Task: estimate the optPBE-vdW result for the ScBi$_3$S$_6$ (010) surface (P2$_1$/m, #11) (t$_{film}$ = 7.7 Å) (remark: doubtful: it includes the strain energy of another functional's geometry).
Answer: γ$_{surf}$ 0.39 J/m^2

Task: estimate the DFT (PBEsol) result for the (100) surface of Cd4HgSSe4 (Imm2) (4.3 Å film).
Answer: γ$_{surf}$ 0.27 J/m^2

Task: estimate the DFT (PBEsol) result for the NbV$_5$ (10-10) surface (P-3m1, #164) (t$_{film}$ = 11.1 Å).
Answer: γ$_{surf}$ 2.83 J/m^2

Task: estimate the r2SCAN meta-GGA result for the Ti$_2$Ni$_3$Cu (11-20) surface (P-3m1, #164) (t$_{film}$ = 4.1 Å).
Answer: γ$_{surf}$ 1.93 J/m^2

Q: What does vdW-DF3-opt2 give for the (010) surface of AgCdInSe3 (Cm) (6.4 Å film) (remark: doubtful: it includes the strain energy of another functional's geometry)?
A: The γ$_{surf}$ is 0.43 J/m^2.

Task: estimate the r2SCAN meta-GGA result for the (100) surface of Ag2CdSiS4 (I-42m) (13.8 Å film).
Answer: γ$_{surf}$ 0.73 J/m^2

Task: estimate the r2SCAN meta-GGA result for the Sr$_3$Ni$_3$Ga$_4$ (11-20) surface (R3m, #160) (t$_{film}$ = 10.3 Å).
Answer: γ$_{surf}$ 1.06 J/m^2

Q: What does HSEsol give for the FeRhCu$_2$ (100) surface (I-4m2, #119) (t$_{film}$ = 3.7 Å) (remark: doubtful: it includes the strain energy of another functional's geometry)?
A: The γ$_{surf}$ is 2.01 J/m^2.

Q: What does PET-MAD-S 1.6 (machine-learned potential) give for the SrLaIn (10-10) surface (P6$_3$/mmc, #194) (t$_{film}$ = 9.7 Å)?
A: The γ$_{surf}$ is 0.97 J/m^2.

Q: What does r2SCAN meta-GGA give for the (10-10) surface of Ti2GaC MAX phase (P63/mmc) (13.2 Å film)?
A: The γ$_{surf}$ is 2.75 J/m^2.

Task: estimate the DFT (PBEsol) result for the AuCu$_2$Zn (110) surface (Pmmm, #47) (t$_{film}$ = 4.4 Å).
Answer: γ$_{surf}$ 1.19 J/m^2

Task: estimate the PET-OMat-S (machine-learned potential) result for the TaPd$_5$Al$_4$ (101) surface (P4/mmm, #123) (t$_{film}$ = 8.7 Å).
Answer: γ$_{surf}$ 1.62 J/m^2

Task: estimate the DFT (PBEsol) result for the MgCd$_3$STe$_3$ (11-20) surface (P3m1, #156) (t$_{film}$ = 8.9 Å).
Answer: γ$_{surf}$ 0.22 J/m^2

Task: estimate the DFT (PBEsol) result for the Sr$_5$N$_2$Se$_2$ (100) surface (C2/m, #12) (t$_{film}$ = 11.5 Å).
Answer: γ$_{surf}$ 0.41 J/m^2

Q: What does DFT (PBEsol) give for the Cs$_3$RbNa$_2$As$_2$ (11-20) surface (P3m1, #156) (t$_{film}$ = 5.4 Å)?
A: The γ$_{surf}$ is 0.19 J/m^2.

Q: What does HISS give for the (110) surface of TaIrZn2 (F-43m) (8.7 Å film) (remark: doubtful: it includes the strain energy of another functional's geometry)?
A: The γ$_{surf}$ is 2.19 J/m^2.